transition-state theory on r2SCAN+rVV10 gives the reaction O-Mg(EtCp)* + O3 → O-Mg(EtCpO3)* (oxidant's insertion; following O-H* + Mg(EtCp)2 → O-Mg(EtCp)* + EtCpH; the grafted Mg is bonded to one O and one OH of the surface) on OH-terminated α-cristobalite SiO2(101), 4.9 single SiOH/nm² (1.63 nm² slab cell) (remark: not checked against measurements; one determinant describes ozone poorly) a base-10 logarithm of the per-site rate (s⁻¹, per free site) of barrier crossing from the gas at 1 Torr and 100 °C of 2.6, a base-10 logarithm of the per-site rate (s⁻¹, per free site) of barrier crossing from the gas at 1 Torr and 200 °C of 2.3, a base-10 logarithm of the per-site rate (s⁻¹, per free site) of barrier crossing from the gas at 1 Torr and 300 °C of 2.1, a base-10 logarithm of the per-site rate (s⁻¹, per free site) of barrier crossing from the gas at 1 Torr and 400 °C of 2.0, a log10[k(100 °C)/s⁻¹], starting from the adsorbed state of 6.2 and a log10[k(200 °C)/s⁻¹], starting from the adsorbed state of 7.3.
rev-vdW-DF2 gives an ordered monolayer of the amine C12H27N (R-NH2 → RNH2*, R = dodecyl) on bare hex-La2O3(0001) (Γ = 4.99 molecules nm⁻², 2/cell) (remark: not checked against measurements) a monolayer formation energy per molecule from the uncoated substrate and the vapor (negative values favorable) of -1.25 eV and a monolayer formation energy per unit area from the uncoated surface and the gas (negative if favourable) of -6.2 eV/nm².
RPBE on rescaled r2SCAN geometries predicts that a freestanding 1.09-nm-thick (112)-oriented thin film of niobium phosphide (NbP) (space group I41md) (10 atomic layers thick, different top and bottom surfaces, ordered adsorption of O (3.4 atoms/nm²) on the Nb-terminated top only, conduction along [11-1] at 300 K) (remark: not checked against measurements; for the clean film: functionals differ widely on its moments) has a G_bal/G_bal,clean along the same crystal direction of 0.969.
r²SCAN gives α-Ga2O3 (R-3c) with a 2.08% H fraction on the O sublattice (1.3×10²¹ cm⁻³) (non-SOC calculation, ordered array of neutral impurities, host at its undoped r2SCAN lattice constants) (remark: the same calculation in HSE06 missed its lab check; the Fermi level is uncertain) a Fermi level with the valence band maximum set to zero of 4.615 eV.
PBEsol on HSE06 geometries gives a defect pair of a chlorine interstitial and selenium on a lattice site in silicon (Si) (charge 0, spin 1/2, about Cs symmetry, nucleus: Cl with 1 Si at 2.06 Å, part of the defect, 3.03 Å from the atom with the most spin) (remark: probably depends on the cell's size; sensitive to the k-mesh) a ³⁵Cl quadrupole coupling constant of -27.4 MHz and a spin density integrated over the atom's Voronoi cell of 0.017 electrons.
LDA on r2SCAN+rVV10 geometries predicts that ferroelectric t-BaTiO3(001) (P4mm) between (001)-oriented vanadium plates with no voltage across them (17 cation planes thick, ending in BaO, bcc V strained to fit the film, started as one domain, polarity named as it started) (remark: not checked against measurements; the electrode is strained by up to 5.9%; the film split into two opposed domains, so its polarization and field are only means; carriers spilled into the film in r2SCAN+rVV10, so barriers and fields reflect a pinned band edge, not the interface; rough, as the potential in the film isn't linear) has an out-of-plane internal field E_int in the film (positive if parallel to the polarization) of -0.1 MV/cm.
DD-PBE0 on HSE06 geometries gives B on Ga's site next to Ga on As's site in zinc-blende GaAs (space group F-43m) (charge -1, spin 1/2, about Cs symmetry, nucleus: Ga with 1 Ga at 2.43 Å and 3 As at 2.48 to 2.50 Å, 2.43 Å from the atom with the most spin) (remark: rough, as it's sensitive to the k-mesh; the isotropic part lacks core polarization) a ⁶⁹Ga isotropic hyperfine coupling of -51.4 MHz and a b(⁶⁹Ga) (axial hf term, A∥ = a + 2b) of 0.30 MHz.
HSE06 ΔSCF on r2SCAN+rVV10 geometries predicts that an N atom (bonded to H, and to O and 2 Hf of the surface) of intact adsorbed NH on OH-terminated m-HfO2(-111) (terminal OH: 2.3 nm⁻², bridging OH: 2.3 nm⁻²) (adsorbate coverage of 0.76 per nm²) (remark: not checked against measurements) has a N 1s CLS relative to N coordinated to 3 H in an isolated NH3 molecule of -0.97 eV.
optB88-vdW//rev-vdW-DF2 gives the surface reaction MoO2I2_ads → MoO2I_ads + I_ads on Mo(321) with 12.6 × 10¹⁴ cm⁻² of preadsorbed NH (simulation cell of 1.11 nm² in the surface plane) (remark: the same calculation in rev-vdW-DF2 missed its lab check on clean surfaces' barriers; it may split as it lands) a forward activation barrier from the adsorbed reactant of 0.42 eV.
r²SCAN predicts that tellurium on the oxygen site in corundum (alumina) (total spin moment of 0 μB in the +4 charge state and 1 μB in the +3 charge state) (remark: it has rearranged away from the named sites; one charge is never the lowest (negative U); an unsure charge correction) has an offset ΔQ of the potential energy curve minima for charge states +4 and +3 of 2.92 amu^½ Å and a max. atomic displacement, +4/+3 of 0.23 Å.
ωB97M-V/SMD//B3LYP-D4 with 12 explicit outer waters and a learned potential's vibrations predicts that the aqueous conversion of [CdBr(H2O)5]⁺ (octahedral, singlet) to [CdBr(H2O)6]⁺ (pentagonal bipyramidal, singlet) (stoichiometry completed with H₂O(l)) (remark: not checked against measurements; unsure by about 10 kJ/mol) has a standard-state Gibbs free energy change (25 °C) of 26.0 kJ mol⁻¹.
HSE06 predicts that a defect pair of zinc on the tin site and fluorine on the oxygen site in rutile tin dioxide (space group P42/mnm) (charge 0, spin 1/2, about Cs symmetry, nucleus: Zn with 4 O at 1.97 to 2.08 Å, part of the defect, 2.3 Å from the atom with the most spin) (remark: the isotropic part lacks core polarization) has an isotropic hyperfine coupling constant of ⁶⁷Zn of -4.62 MHz and an axial hyperfine parameter b(⁶⁷Zn) (where A∥ = a + 2b) of 0.19 MHz.